Computed values

palladium dioxide (PdO2) in #166 by optPBE-vdW => volume 12.2 Å³ per atom
PbZr3 in #63 by r2SCAN => volume 22.9 Å³ per atom
CuPt2Sc in #139 by vdW-DF-cx => volume 15.1 Å³ per atom
Pt2Al3 in P-3m1 by LDA => volume 15.5 Å³ per atom
Cu4SSeTe2 in #156 by HSE06 => volume 21.5 Å³ per atom
CuAu2BiIn in P3m1 by HSE06 => volume 21.2 Å³ per atom
Ti3Zn2Al in P4/mmm by PBEsol => volume 15.1 Å³ per atom
InZnSc in #216 by HSE06 => volume 21.6 Å³ per atom